{"compound": "BaMg2Zn3", "space_group": "Cmcm", "method": "r2SCAN", "Ba 5d PDOS at EF (states/eV/Ba atom)": 0.92, "Zn 3d PDOS at EF (states/eV/Zn atom)": 0.005}
{"compound": "MgNi2P", "space_group": "Pnma, no. 62", "method": "r2SCAN", "principal EFG component Vzz at the Mg site [×10²¹ V/m²]": -0.64, "electric field gradient asymmetry η at the magnesium nucleus": 0.99, "magnitude of CQ(Mg) [MHz]": 3.07, "highest nuclear quadrupole resonance frequency of magnesium [MHz]": 0.812, "principal EFG component Vzz at the Ni site [×10²¹ V/m²]": -2.55, "electric field gradient asymmetry η at the nickel nucleus": 0.43}
{"compound": "CoPdRhTa", "space_group": "Pmmm, no. 47", "method": "r2SCAN", "bulk modulus B [GPa]": 236}
{"compound": "Ag3S8TiY3", "space_group": "R-3m, no. 166", "method": "r2SCAN", "stiffness coefficient c11 [GPa]": 125, "stiffness coefficient c12 [GPa]": 43.3, "stiffness coefficient c13 [GPa]": 42.9, "stiffness coefficient c33 [GPa]": 74.0, "stiffness coefficient c44 [GPa]": 3.4, "stiffness coefficient c14 [GPa]": -0.3}